crystal, symmetry, case, functional, remark, result, expt.
Ca₃CuSi₂, "Pnma, no. 62", -, r2SCAN+rVV10, -, G 23 GPa; Young's modulus 60 GPa, -
Li₅GeAs₃, "C2/c, no. 15", -, r2SCAN+rVV10, -, average volume per atom 18.1 Å^3/atom, -
MgZr₆₃, "Im3̄m, no. 229", -, r2SCAN, -, enthalpy of formation 0.12 eV atom⁻¹, -
Nb₄SiC₂(001), "Cmcm, no. 63", -, r2SCAN, -, surface energy γ 2.47 J m-2, -
Er₄CuS₃(010), "Cmmm, no. 65", -, r2SCAN, -, surface energy γ 0.84 J m-2, -
MnGa₇Mo₈O₃₂, "Fmm2, no. 42", -, r2SCAN+U, -, G 98 GPa; Young's modulus 256 GPa, -
ZnBe₂Te₃, "Cc, no. 9", -, DD-r2SCANH with spin-orbit coupling, -, "DD-r²SCANH direct–fundamental gap difference E_g,dir − E_g 0.50 eV", -
RbTmW₂O₈(0001), "P3̄m1, no. 164", -, RPBE, relaxed again to a c axis 8% longer than its try's, RPBE adsorption energy of H 1.47 eV, -
Lu₃Tl(101̄0), "P6₃/mmc, no. 194", -, r2SCAN, -, "molecular H₂ adsorption energy (DFT, r2SCAN) -0.16 eV", -
Na3InO3, P21/c, O vacancy, "r2SCAN, against HSE06's band edges", -, "oxygen vacancy donor level below the conduction band minimum 1.17 eV; ionization energy of the deepest defect level, measured from the nearer band edge 1.25 eV", -
cubic antiperovskite Sr₃AsN, -, -, r2SCAN, -, enthalpy of formation -1.07 eV atom⁻¹, -
Fe₇Al(PO₄)₈(101̄), "P1, no. 1", -, r2SCAN+U, perhaps lowered by a distortion, surface energy γ 0.68 J m-2, -
sulphotsumoite (Bi₃Te₂S), -, Hᵢ, a hydrogen-like model (on r2SCAN+rVV10's band mass), a hydrogen-like estimate, "ionization energy of the deepest defect level, measured from the nearer band edge 0.00 eV; acceptor energy level E_A measured from the top of the valence band 0.00 eV", -
In2SnTe, I-42d, -, "the study of doping limits (r2SCAN+rVV10, against HSE06's band edges)", -, n-type doping limit below the CBM -0.42 eV; E_pin(p-type) − E_VBM 0.09 eV, -
Cs₂Li₃GaO₄, "Ibam, no. 72", -, HSE06, -, theoretical energy gap 5.48 eV, -
Ca₂CoGe₂O₇(102), "P4̄2₁m, no. 113", -, r2SCAN, -, surface energy γ 0.96 J m-2, -
Y2ZrN3, Immm, -, r2SCAN, -, enthalpy of formation -1.96 eV atom⁻¹, -
hexagonal close-packed Lu, -, -, r2SCAN+rVV10, -, theoretical density 10.09 g/cc; E_hull (compound itself excluded from the hull) 0 meV per atom; E_coh 4.59 eV atom⁻¹; N(E_F) 0.81 per eV per atom, "density 9.84 g/cm³ (α, hcp, 293 K), cohesive energy 4.4 eV per atom (0 K)"
LiSrHf7O16, P1, -, PBEsol, -, average volume per atom 12.3 Å^3/atom, -
BaSr₃Bi₂O, "I4mm, no. 107", -, r2SCAN, -, G 24 GPa; Young's modulus 60 GPa, -
MnRh₂O₄, "Fd3̄m, no. 227", -, r2SCAN+U, -, theoretical density 6.70 g/cc; E_hull (compound itself excluded from the hull) -15 meV per atom, -
Hg4TeSe3, Pmn21, (110) surface, r2SCAN, -, surface energy γ 0.14 J m-2, -
BaMn2Fe4O11, Cc, (113) surface, r2SCAN+U, may be polar, surface energy γ 1.42 J m-2, -
CaZr4Te2Se6, C2/m, -, r2SCAN, -, bulk modulus K 37 GPa, -